Relaxed structures from a DFT study of these cases:
- interstitial Cl in Nb (Im-3m)
- a neutral Nb vacancy in Nb (Im-3m)
- Cl trapped at a vacancy in Nb (Im-3m)
- Cl migration by the interstitial mechanism in Nb (Im-3m)

They can include metastable forms, forms that only their symmetry keeps from distorting, and reference structures, such as a clean host or a free molecule. Many lattices were held, and may come from another functional. Learned potentials proposed many of the starting structures, and made any amorphous part.

A supercell (1 Cl and 108 Nb atoms), relaxed in r2SCAN:
109
Lattice="9.9616 -9.9616 0 0 9.9616 -9.9616 9.9616 0 9.9616" pbc="T T T"
Nb 3.317 6.644 -9.951
Nb 7.682 1.656 -8.291
Nb 4.927 4.996 -8.301
Nb 1.694 8.301 -8.3
Nb 3.319 6.65 -6.653
Nb 9.963 -3.297 -6.64
Nb 9.959 -0.052 -6.583
Nb 6.516 3.383 -6.576
Nb 9.962 3.377 -6.582
Nb 8.287 -1.682 -4.957
Nb 11.637 -1.68 -4.96
Nb 4.928 1.662 -4.967
Nb 8.27 1.659 -4.971
Nb 11.655 1.661 -4.976
Nb 1.646 4.983 -4.983
Nb 4.958 4.987 -4.975
Nb 8.291 5 -4.954
Nb 5.009 8.299 -4.977
Nb 9.961 -6.641 -3.295
Nb 6.651 -3.319 -3.321
Nb 9.962 -3.321 -3.32
Nb 13.273 -3.321 -3.32
Nb 3.314 0.015 -3.321
Nb 6.643 0.01 -3.319
Nb 9.963 -0.001 -3.34
Nb 13.281 0.013 -3.326
Nb 3.319 3.312 -3.319
Nb 6.648 3.307 -3.316
Nb 9.966 3.319 -3.337
Nb 13.279 3.31 -3.32
Nb 6.654 6.64 -3.319
Nb 8.287 -4.96 -1.679
Nb 11.638 -4.958 -1.682
Nb 5.004 -1.664 -1.665
Nb 8.317 -1.662 -1.657
Nb 11.607 -1.658 -1.661
Nb 14.92 -1.664 -1.665
Nb 1.693 1.662 -1.665
Nb 5.034 1.661 -1.67
Nb 8.331 1.657 -1.676
Nb 11.598 1.659 -1.68
Nb 14.888 1.661 -1.671
Nb 5.015 4.985 -1.664
Nb 8.318 4.975 -1.653
Nb 11.61 4.979 -1.657
Nb 8.29 8.276 -1.678
Nb 9.964 -6.585 -0.052
Nb 3.446 -0.06 -0.061
Nb 16.478 -0.061 -0.059
Nb 3.453 3.388 -0.065
Nb 16.478 3.382 -0.058
Nb 9.962 9.903 -0.056
Nb 6.643 -3.326 0.012
Nb 9.961 -3.343 0
Nb 13.281 -3.32 0.009
Nb 16.61 -3.322 0.014
Nb 6.71 -0.02 -0.016
Nb 9.962 -0.011 -0.009
Nb 13.215 -0.017 -0.019
Nb 6.719 3.337 -0.014
Nb 9.964 3.328 -0.004
Nb 13.211 3.341 -0.017
Nb 9.967 6.66 0.002
Cl 9.962 -8.301 1.659
Nb 12.244 -8.294 1.659
Nb 8.269 -4.978 1.662
Nb 11.654 -4.973 1.66
Nb 14.996 -4.968 1.661
Nb 5.036 -1.672 1.66
Nb 8.326 -1.682 1.66
Nb 11.593 -1.678 1.658
Nb 14.89 -1.67 1.66
Nb 18.231 -1.667 1.663
Nb 5.173 1.662 1.662
Nb 8.332 1.66 1.664
Nb 11.592 1.663 1.661
Nb 14.751 1.662 1.662
Nb 8.331 5 1.664
Nb 11.598 5.005 1.662
Nb 6.646 -3.321 3.309
Nb 9.957 -3.339 3.32
Nb 13.276 -3.317 3.306
Nb 16.605 -3.319 3.311
Nb 6.714 -0.018 3.341
Nb 9.96 -0.006 3.33
Nb 13.205 -0.014 3.337
Nb 6.71 3.34 3.343
Nb 9.962 3.332 3.334
Nb 13.214 3.343 3.34
Nb 13.409 -6.576 3.384
Nb 3.447 -0.059 3.383
Nb 16.47 -0.065 3.389
Nb 14.998 -8.3 4.996
Nb 11.633 -4.955 5.001
Nb 14.965 -4.974 4.986
Nb 18.278 -4.983 4.983
Nb 8.314 -1.658 4.98
Nb 11.605 -1.653 4.975
Nb 14.908 -1.663 4.985
Nb 8.326 1.662 5.006
Nb 11.593 1.664 5.002
Nb 16.607 -9.95 6.645
Nb 9.962 -3.32 6.642
Nb 13.27 -3.318 6.639
Nb 16.605 -6.652 6.65
Nb 9.957 0.001 6.662
Nb 18.23 -8.301 8.303
Nb 14.915 -4.976 8.298
Nb 11.634 -1.679 8.277

A supercell (1 Cl and 107 Nb atoms), relaxed in r2SCAN:
108
Lattice="9.9616 -9.9616 0 0 9.9616 -9.9616 9.9616 0 9.9616" pbc="T T T"
Nb 3.314 6.649 -9.952
Cl 9.977 -0.011 -9.139
Nb 8.265 1.699 -8.285
Nb 4.988 4.975 -8.3
Nb 1.709 8.256 -8.269
Nb 6.638 0.002 -6.639
Nb 6.625 3.338 -6.622
Nb 0.003 6.636 -6.632
Nb 3.347 6.616 -6.618
Nb 3.328 9.96 -6.631
Nb 9.963 0.001 -6.52
Nb 8.292 -1.668 -4.963
Nb 11.63 -1.667 -4.959
Nb 4.977 1.652 -4.975
Nb 8.297 1.665 -4.959
Nb 11.63 1.671 -4.961
Nb 1.659 4.974 -4.973
Nb 4.987 4.975 -4.972
Nb 8.31 4.986 -4.976
Nb 4.989 8.303 -4.974
Nb 6.642 -3.311 -3.314
Nb 9.96 -3.324 -3.314
Nb 13.279 -3.317 -3.303
Nb 6.637 0 -3.308
Nb 9.962 0 -3.294
Nb 13.286 0.002 -3.313
Nb 3.324 3.315 -3.319
Nb 6.651 3.31 -3.302
Nb 9.962 3.325 -3.307
Nb 13.273 3.32 -3.312
Nb 6.647 6.638 -3.32
Nb 8.293 -4.993 -1.672
Nb 11.624 -4.996 -1.668
Nb 4.965 -1.667 -1.663
Nb 8.299 -1.664 -1.655
Nb 11.622 -1.659 -1.655
Nb 14.959 -1.662 -1.669
Nb 1.639 1.643 -1.674
Nb 4.969 1.657 -1.658
Nb 8.305 1.658 -1.65
Nb 11.626 1.664 -1.653
Nb 14.955 1.668 -1.671
Nb 8.305 4.994 -1.659
Nb 11.629 4.998 -1.662
Nb 8.32 8.324 -1.676
Nb 4.985 4.978 -1.648
Nb 6.652 -6.651 -0.001
Nb 9.959 -6.58 -0.016
Nb 6.64 -3.322 0.001
Nb 9.96 -3.319 -0.008
Nb 13.281 -3.318 0
Nb 3.38 -0.005 -0.005
Nb 6.645 -0.005 -0.001
Nb 9.964 0 0.004
Nb 13.282 0.003 -0.007
Nb 16.543 0.004 -0.017
Nb 3.308 3.306 0.002
Nb 6.648 3.315 0.001
Nb 9.968 3.319 0
Nb 13.285 3.323 0.003
Nb 9.968 6.585 -0.005
Nb 6.657 6.655 0.001
Nb 11.666 -8.256 1.686
Nb 8.296 -4.986 1.662
Nb 11.623 -4.981 1.658
Nb 14.943 -4.979 1.653
Nb 4.982 -1.669 1.67
Nb 8.3 -1.664 1.655
Nb 11.622 -1.659 1.65
Nb 14.945 -1.66 1.658
Nb 18.22 -1.702 1.685
Nb 4.978 1.663 1.667
Nb 8.303 1.661 1.656
Nb 11.628 1.664 1.657
Nb 14.949 1.667 1.663
Nb 8.301 4.986 1.667
Nb 11.632 4.983 1.671
Nb 9.961 -6.636 3.323
Nb 13.3 -6.613 3.333
Nb 6.653 -3.317 3.315
Nb 9.963 -3.313 3.314
Nb 13.267 -3.304 3.302
Nb 16.576 -3.337 3.332
Nb 6.644 -0.002 3.318
Nb 9.961 0.002 3.297
Nb 13.276 0 3.315
Nb 6.648 3.315 3.306
Nb 9.965 3.32 3.318
Nb 13.279 3.31 3.317
Nb 14.945 -8.303 4.978
Nb 11.612 -4.971 4.981
Nb 14.935 -4.973 4.974
Nb 18.265 -4.982 4.978
Nb 8.294 -1.664 4.982
Nb 11.623 -1.66 4.978
Nb 14.934 -1.65 4.981
Nb 8.293 1.669 4.976
Nb 11.626 1.669 4.983
Nb 16.598 -6.636 6.631
Nb 13.277 -3.315 6.632
Nb 6.657 0.003 6.647
Nb 9.957 0.005 6.569
Nb 9.958 3.306 6.648
Nb 9.961 -3.297 6.654
Nb 13.26 0.001 6.655
Nb 18.27 -8.307 8.275
Nb 14.938 -4.977 8.308
Nb 11.608 -1.645 8.288
